Computed values

r2SCAN meta-GGA run on amorphous form of InGaZnO4, O atom (bonded to 2 In, 1 Ga and 1 Zn; 3.70 Å from the defect) at interstitial H (charge -1; as H on metal; nearest metals Ga at 1.6 Å, Zn at 2.0 Å, Ga at 2.8 Å, In at 3.0 Å and Ga at 3.3 Å) (remark: not checked against measurements; a learned potential made the glass; usually not the lowest form at this charge; includes a lasting rearrangement of the glass; without the cell's charged background, about 0.2 eV higher per unit of positive charge; with the core hole its sign may differ) finished: initial-state O 1s binding-energy shift (relative to its element's mean in the defect-free film) = 0.86 eV, initial-state O 1s binding-energy shift (relative to the same atom without the defect) = 0.25 eV